| Compound | Space group | System | Method | Remark | Result |
|---|---|---|---|---|---|
| monoclinic HfO$_{2}$ | - | pair made of an interstitial Cu atom and a Si-for-Hf substitution, charge 0, spin 1/2, about C1 symmetry, nucleus: O with 1 Cu at 2.08 Å and 3 Hf at 2.11 to 2.17 Å, 2.08 Å from the atom with the most spin | HSE06 | - | isotropic ¹⁷O hyperfine coupling a -51.8 MHz; axial ¹⁷O hyperfine coupling b (A∥ = a + 2b) -7.53 MHz; net spin on the atom (in its Voronoi cell) 0.052 electrons; net s spin on the atom (in its PAW sphere) 0.006 electrons; net p spin on the atom (in its PAW sphere) 0.036 electrons |
| α-Al$_{2}$O$_{3}$ | - | pair made of a Mg-for-Al substitution and a F-for-O substitution, charge -1, spin 1/2, about C1 symmetry, nucleus: O with 4 Al at 1.82 to 2.04 Å, 2.04 Å from the atom with the most spin | PBEsol on HSE06 geometries | this charge is never the stable one | isotropic ¹⁷O hyperfine coupling a -154 MHz; axial ¹⁷O hyperfine coupling b (A∥ = a + 2b) -8.18 MHz; quadrupole coupling eQVzz/h of ¹⁷O 2.27 MHz; net spin on the atom (in its Voronoi cell) 0.086 electrons |
| β-Ga$_{2}$O$_{3}$ | C2/m | pair made of a Fe-for-Ga substitution and a F-for-O substitution, charge 0, spin 2, on the O site with 3 Ga at a mean 1.91 Å and the Ga site with 6 O at a mean 2.00 Å, about C1 symmetry, nucleus: O with 2 Ga at 1.80 to 1.90 Å and 1 Fe at 2.06 Å, 2.06 Å from the atom with the most spin | r²SCAN on HSE06 geometries | in a test radical the isotropic part was over 25% off the all-electron value | isotropic ¹⁷O hyperfine coupling a -12.9 MHz; axial ¹⁷O hyperfine coupling b (A∥ = a + 2b) -1.88 MHz |
| baddeleyite (ZrO$_{2}$) | - | pair made of interstitial O and a Ta-for-Zr substitution, charge 0, spin 1/2, about C1 symmetry, nucleus: O with 3 Zr at 2.04 to 2.18 Å, 2.56 Å from the atom with the most spin | r²SCAN on HSE06 geometries | this charge is never the stable one; in a test radical the isotropic part was over 25% off the all-electron value | isotropic ¹⁷O hyperfine coupling a -9.01 MHz; axial ¹⁷O hyperfine coupling b (A∥ = a + 2b) -5.88 MHz |
| HfZrO$_{4}$ | Pc | pair made of a N-for-O substitution and a Mg-for-Hf substitution, polar orthorhombic phase, Hf and Zr in alternate (001) planes, charge +2, spin 1/2, on the O site with 2 Hf and 1 Zr at a mean 2.11 Å, about C1 symmetry, nucleus: O with 2 Hf at 2.10 to 2.36 Å and 2 Zr at 2.22 Å, 3.64 Å from the atom with the most spin | r²SCAN on HSE06 geometries | in a test radical the isotropic part was over 25% off the all-electron value | isotropic ¹⁷O hyperfine coupling a -3.32 MHz; axial ¹⁷O hyperfine coupling b (A∥ = a + 2b) -1.45 MHz |